First-principles data

[r2SCAN] theta-alumina (#12), complex of gallium substituting for aluminum and hydrogen in an interstitial position (Ga_Al–H_i), charge +1, C1 symmetry, local vibrational mode: the highest of 3, mainly a stretch of O-H (remark: rough, as the stretch pulls hard on its neighbours): harmonic vibrational wavenumber = 1774 cm^-1, harmonic wavenumber for a supercell of 100 lattice sites with single-k-point sampling = 1744 cm^-1, harmonic vibrational frequency of the deuterated defect (H → D) = 1330 cm^-1, ¹⁸O-labelled mode wavenumber in the harmonic approximation (label replacing one ¹⁶O at 1.09 Å from the H of the defect) = 1766 cm^-1
[PBE0-D3(BJ)] gas-phase reaction AlH2(Me-amd) → AlH2(CH3) + CH3NCNCH3, Me-amd: N,N'-dimethylacetamidinate (remark: the same calculation in ωB97M-V missed its lab check on main-group barriers; the saddle lies below the separated products; a bond opens before this saddle, over an unknown barrier): one-step entropy of activation (298 K, 1 bar) = 11 J/(mol K)
[PBEsol] argon diffusion along the Σ5 (310)[001] symmetric tilt grain boundary in fcc rhodium (remark: the same calculation in r2SCAN missed its lab check): migration energy of the substitutional argon–rhodium vacancy complex along [001] = 2.04 eV, migration energy of the substitutional argon–rhodium vacancy complex along [1-30] = 2.27 eV, argon interstitial or interstitialcy migration barrier in the [1-30] direction = 1.55 eV
[r2SCAN on HSE06 geometries] monoclinic zirconia, complex of scandium substituting for zirconium and tantalum substituting for zirconium (Sc_Zr–Ta_Zr), charge +1, spin 1/2, about C1 symmetry, nucleus: Zr with 7 O at 2.06 to 2.23 Å, 2.2 Å from the atom with the most spin (remark: the isotropic part lacks core polarization; in a test radical the isotropic part was over 25% off the all-electron value): b(⁹¹Zr) (axial hf coupling, A∥ = a + 2b) = 0.50 MHz
[r2SCAN ΔSCF on r2SCAN+rVV10 geometries] clean Cu(111), Ge atom (bonded to 4 N) of intact adsorbed Ge(NMe2)4, coverage = 1.14/nm2 (remark: not checked against measurements; a 3p hole stands in for the 3d one): initial-state part of the Ge 3d5/2 shift (relative to Ge bonded to 4 N in gaseous Ge(NMe2)4, after adding the adsorbate-free surface's work function) = 2.36 eV
[DD-r2SCAN] zinc-blende GaAs (F-43m), B on Ga's site next to a vacancy of As, net spin 1 μB at charge 0 and 0 μB at charge -1, in a metastable form at charge 0 (remark: the same atoms are lower as another defect; a lower electronic state was found; the pair isn't bound at some charges; one vibration describes it poorly; such barriers missed their lab check, and real ones can be far lower): classical electron capture barrier at charge 0 from the configuration coordinate diagram = 0.01 eV, Marcus barrier for conduction-band electron capture by the 0 charge state = 0.00 eV
[PBEsol on HSE06 geometries] quartz (silica) (#154), complex of gallium substituting for silicon and gallium substituting for silicon (Ga_Si–Ga_Si), charge -1, spin 1/2, about C1 symmetry, nucleus: Si with 4 O at 1.59 to 1.62 Å, 3.4 Å from the atom with the most spin (remark: the isotropic part lacks core polarization): ²⁹Si isotropic hyperfine coupling constant = 1.74 MHz, silicon-29 dipolar hyperfine coupling constant (A∥ − A_iso)/2 = -0.31 MHz
[r2SCAN+rVV10] clean Au(111), gain peak (mostly the antisymmetric C-H stretch of CH3 bonded to Si) in the infrared difference spectrum (after less before, reacting groups only, field normal to the surface, 20 cm-1 line width) of the step SiMe3(NMe2) → SiMe3* + NMe2*, lateral cell size 1.2 nm² (remark: such values missed their lab check in r2SCAN+rVV10; the real surface's full reconstruction is left out; the product may have lower forms): ω_harm = 3076 cm^-1